## ordered HfTe₀.₅S₁.₅ in P-3m1
PET-MAD-S 1.6 (machine-learned potential) results
remark: doubtful: it includes the strain energy of another functional's geometry
mixing energy relative to HfS₂ and HfTe₂ in the P-3m1 structure: 4.326 meV per atom